NaLi3Mg4F12 [Im-3]; r2SCAN; distance to the convex hull 32 meV/atom; cohesive energy (E$_{coh}$) 4.68 eV per atom; density 2.99 g/cm3
monoclinic Zr$_{5}$Ti$_{7}$O$_{24}$ [#3]; r2SCAN; m$_{e}$* at 4° from a 3.4 m_0; electron effective mass along a direction 4° from the reciprocal axis c* 28 m_0
rhombohedral Sc$_{4}$RuPt$_{2}$ [#166]; r2SCAN; atomic volume 19.1 Å3/atom
C14H11FN2O3 [Cc]; r2SCAN+rVV10; ΔH$_{f}$ -0.19 eV per atom